Calculated properties

formula	space group	system	functional	remark	surface formation energy [J m-2]
In4GaP4As	Imm2	(010) surface, 6.2 Å film	r²SCAN	doubtful: it includes the strain energy of another functional's geometry	0.75
Cd2SnGeAs4(100) slab	I-42m, No. 121	5.9 Å film	GGA-PBEsol	-	0.57
HfZrVN3	Imm2	(010) surface, 6.7 Å film	r²SCAN	-	1.66
Sn6S2SeTe3	C2/m	(010) surface, 12.9 Å film	LDA	doubtful: it includes the strain energy of another functional's geometry	0.45
BaBi3(311) slab	Pm-3m, No. 221	7.6 Å film	HSE12s	doubtful: it includes the strain energy of another functional's geometry	0.32
BaMg3(0001) slab	P6_3/mmc, No. 194	5.4 Å film	SevenNet-0 (machine-learned potential)	-	0.31
Ta4Mo3(100) slab	C2/m, No. 12	15.2 Å film	WC	doubtful: it includes the strain energy of another functional's geometry	3.28
Ta2Ru5As(100) slab	Pbam, No. 55	10.8 Å film	PET-MAD-S 1.6 (machine-learned potential)	-	2.72
Sr2Cu(101) slab	I4/mmm, No. 139	11.0 Å film	rev-vdW-DF2	doubtful: it includes the strain energy of another functional's geometry	0.60
TaAu5(100) slab	C2/m, No. 12	6.0 Å film	HSE	doubtful: it includes the strain energy of another functional's geometry	0.92
ScZrN2(110) slab	P4/mmm, No. 123	4.5 Å film	PET-OMat-S (machine-learned potential)	-	1.26
BaAuAl2Ge(100) slab	I4mm, No. 107	11.1 Å film	PET-MAD-S 1.6 (machine-learned potential)	-	0.99
TiV2Ir	Ama2	(110) surface, 7.8 Å film	HSE	doubtful: it includes the strain energy of another functional's geometry	3.14
Sn2STe(010) slab	Pmc2_1, No. 26	4.6 Å film	HSE	doubtful: the cells may differ in a second way, such as a distortion that only some of them made, so their differences needn't come from the stated change	0.12
Sc3Pt2Ga3	P-62m	(10-10) surface, 18.3 Å film	HSE	doubtful: it includes the strain energy of another functional's geometry	1.68
In4GaN5(100) slab	Imm2, No. 44	6.9 Å film	SOGGA	doubtful: it includes the strain energy of another functional's geometry	1.48